DFT results

PbPd<sub>2</sub>Mn (space group Fm-3m), in the unit cell of MnPd<sub>2</sub>Sn; optPBE-vdW; density of states N(E) averaged over approximately E<sub>F</sub> ± 0.2 eV: 0.522 states/eV per atom; average band velocity magnitude at E<sub>F</sub>: 5.812 10⁵ m/s; spin polarisation of the electronic states near the Fermi level: -10.74 %; maximum atom-resolved spin moment: 3.900 μ_B
Cs<sub>2</sub>SiS<sub>3</sub> (space group C2/m); r2SCAN+D4; calculated band gap E<sub>g</sub>: 3.4 eV
V<sub>2</sub>ScYO<sub>8</sub> (space group I-4); HSE06; calculated minimum direct band gap: 4.144 eV
TaSiCSn (space group R3m); PBEsol; volume per atom: 17 Å^3/atom
Ga<sub>3</sub>AgLi<sub>2</sub>O<sub>6</sub> (space group C2/m); PBEsol (remark: doubtful: the cell and its end members may not have kept one structure); excess enthalpy over a mechanical mixture of R-3m AgGaO<sub>2</sub> and R-3m LiGaO<sub>2</sub>: 147.1 meV/atom
ordered Ga<sub>0.4</sub>Al<sub>0.6</sub>N (space group R3m); PBEsol; bulk modulus K: 197 GPa
FeMn<sub>5</sub> (space group P-62m), sheared by +3.38% between the [11-20] and [1-100] axes; r2SCAN; mean NN distance: 2.413 Å; minimum first-shell distance around Fe: 2.412 Å; maximum distance from Fe to its first-shell neighbors: 2.492 Å
Co<sub>3</sub>FeMn<sub>2</sub>Si<sub>6</sub> (space group C2/m); PBEsol; mass per unit volume: 6.827 g/cm3; mean NN distance: 2.372 Å; unit cell dimension a: 7.798 Å; b-axis length: 5.450 Å; lattice parameter c: 6.119 Å; β angle of the conventional unit cell: 107.1 deg
AgPt<sub>2</sub>LaSi<sub>2</sub> (space group P-3m1); HSE06 (remark: doubtful: it includes the strain energy of another functional's geometry); ΔH<sub>f</sub>: -0.9 eV atom⁻¹
InSc<sub>2</sub>N<sub>3</sub> (space group Immm), ε_[100] = +2%, uniaxial; PBEsol on HSE06 bands + SOC; isotropic average of the electron mobility at room temperature: 276.9 cm2/V·s; longitudinal electron mobility (parallel to stress, 300 K): 301.3 cm2/V·s; electron mobility μ<sub>e</sub> at room temperature averaged over directions normal to the stress axis: 264.7 cm2/V·s; μ<sub>h</sub> (300 K, directional average): 132.9 cm2/V·s; μ<sub>h</sub> along the stress axis at room temperature: 87.39 cm2/V·s; μ<sub>p</sub> (⊥ stress, avg., 300 K): 155.7 cm2/V·s
GaMnGe (space group Fmmm); HSE06; magnetic moment per atom: 1.3 Bohr magnetons per atom; vs observed: GaMnGe (Cu2Sb type, P4/nmm): saturation moment per atom 0.553 μB
InSc<sub>2</sub>YN<sub>4</sub> (space group Pmmm), +1.5% isotropic strain within the (010) plane; TM; strain energy: 6.102 meV/atom; mean in-plane normal stress in the tension-positive convention: 5.321 GPa
Li2Tl2STe3 (space group C2), +1% biaxial strain in the (001) plane; HSE06; calculated minimum direct band gap: 1.332 eV; strain energy: 0.835 meV/atom; mean in-plane normal stress in the tension-positive convention: 0.430 GPa
rock-salt SrSe (space group Fm-3m); HSE06; calculated minimum direct band gap: 3.753 eV; vs observed: smallest direct gap 4.47 eV (NaCl structure, 2 K, at X)
Ba2CuNiGe6 (space group Amm2), at 8 GPa; SG4; volume per atom: 18 Å^3/atom
CoCuAl (space group I4mm); HISS; calculated band gap E<sub>g</sub>: 0.0 eV
Ag<sub>3</sub>Au<sub>2</sub> (space group R-3m); LDA; density of states N(E) averaged over approximately E<sub>F</sub> ± 0.2 eV: 0.270 states/eV per atom
RbSiH<sub>2</sub> (space group C2); HSE06; volume per atom: 25 Å^3/atom
MoSrF<sub>6</sub> (space group P312); AM05; magnetic moment per atom: 0.2 Bohr magnetons per atom
Li<sub>2</sub>BeCl<sub>4</sub> (space group I-42m); PBEsol; C33: 26.12 GPa; C44: 10.81 GPa; Voigt-Reuss-Hill Poisson ratio ν<sub>VRH</sub>: 0.326; isotropic aggregate V<sub>P</sub>: 3.840 km s⁻¹; shear sound speed (polycrystalline): 1.950 km s⁻¹; Θ<sub>D</sub> (elastic): 234.2 K
ordered TaAl<sub>0.5</sub>Ga<sub>0.5</sub>B (space group Pm); r2SCAN; calculated band gap E<sub>g</sub>: 0.0 eV
AuAgCs<sub>2</sub>Te<sub>2</sub> (space group P-6m2); PET-OMat-S+D3(BJ) (machine-learned potential); volume per atom: 36 Å^3/atom
ordered Mg<sub>0.25</sub>Hg<sub>0.25</sub>Zn<sub>0.5</sub>Te (space group Cm); PET-OMat-S (machine-learned potential); polycrystalline shear modulus in the Voigt-Reuss-Hill approximation: 16.21 GPa; VRH Young's modulus: 42.50 GPa; Voigt-Reuss-Hill Poisson ratio ν<sub>VRH</sub>: 0.310; isotropic aggregate V<sub>P</sub>: 3.268 km s⁻¹; shear sound speed (polycrystalline): 1.713 km s⁻¹; Θ<sub>D</sub> (elastic): 178.7 K
GeSi7C8 (space group R3m); PET-OMat-S+D3(BJ) (machine-learned potential); bulk modulus K: 216 GPa
GaAl3As2PSb (space group Cm); GFN1-xTB (tight binding) (remark: without LO-TO splitting); highest-frequency Γ mode without LO–TO splitting: 383 cm⁻¹
ordered Sc<sub>0.5</sub>Ga<sub>0.5</sub>N (space group Cmmm); LDA; volume per atom: 10 Å^3/atom
Fe2Co2NiPt3 (space group Fmmm); r2SCAN; ΔH<sub>f</sub>: -0.2 eV atom⁻¹
SnPb<sub>5</sub>S<sub>4</sub>Se<sub>2</sub> (space group P-3m1), +1.2% isotropic strain within the (11-20) plane; SevenNet-l3i5 (machine-learned potential); strain energy: 2.022 meV/atom; mean in-plane normal stress in the tension-positive convention: 0.962 GPa
HfRuIrAl (space group F-43m), +2% uniaxial strain along [111], other dimensions held; HSEsol; calculated minimum direct band gap: 0.566 eV; strain energy: 7.630 meV/atom; longitudinal stress in uniaxial tension (+) or compression (−): 8.291 GPa
Al<sub>2</sub>Ni<sub>3</sub>Ca (space group P6/mmm); HSE06; calculated band gap E<sub>g</sub>: 0.0 eV
ordered Ge<sub>0.5</sub>Si<sub>0.5</sub>O<sub>2</sub> (space group I4<sub>1</sub>md), ε_[110] = +1%, uniaxial; PET-OMat-S+D3(BJ) (machine-learned potential); volume per atom: 9 Å^3/atom
IrCoCuAl (space group F-43m); r2SCAN+rVV10; density of states N(E) averaged over approximately E<sub>F</sub> ± 0.2 eV: 0.576 states/eV per atom; average band velocity magnitude at E<sub>F</sub>: 4.521 10⁵ m/s; spin polarisation of the electronic states near the Fermi level: -53.45 %; maximum atom-resolved spin moment: 1.551 μ_B